| crystal | space group | functional | remark | ΔH_f [eV per atom] |
|---|---|---|---|---|
| MnFe2Ni3 | P4/mmm, no. 123 | PET-OMat-S (machine-learned potential) | - | 0.0 |
| Ta5Nb2MoC8 | Pm, no. 6 | r2SCAN | - | -0.3 |
| Hf4InGaN2 | P-6m2, no. 187 | PET-MAD-S 1.6 (machine-learned potential) | - | -1.2 |
| CaNiGa4 | Pmma, no. 51 | PBEsol | - | -0.4 |
| BaIr2As2 | I4/mmm, no. 139 | optB88-vdW | doubtful: it includes the strain energy of another functional's geometry | -0.6 |
| Ti4C2AsP | P-6m2, no. 187 | LDA | doubtful: it includes the strain energy of another functional's geometry | -1.0 |
| Ti3Ru4Zn | R-3m, no. 166 | PBEsol | - | -0.6 |
| K2NbCl2Br4 | C2/m, no. 12 | PBEsol | - | -1.5 |
| SrLa2Ir6Si6 | Fmmm, no. 69 | BLYP | doubtful: it includes the strain energy of another functional's geometry | -0.9 |
| Cd4STe3 | P-43m, no. 215 | LDA | doubtful: it includes the strain energy of another functional's geometry | -0.4 |
| CaLaAgTe3 | Cmcm, no. 63 | MACE-MPA-0 (machine-learned potential) | - | -1.2 |
| Li4CaSc3 | Cmmm, no. 65 | r2SCAN | - | 0.2 |
| In5Sn6 | C2/m, no. 12 | PET-OMAD-S (machine-learned potential) | doubtful: it relaxed to a cell whose proportions differ from the given one's by over 8% | 0.0 |
| LiCu2Si | Fm-3m | PBEsol+D3(BJ) | doubtful: it includes the strain energy of another functional's geometry | -0.3 |
| AgInSn3 | C2/m, no. 12 | LDA | doubtful: it includes the strain energy of another functional's geometry | 0.1 |
| Ca2Mg3Au2Ga | Cm | OFR2 | doubtful: it includes the strain energy of another functional's geometry | -0.5 |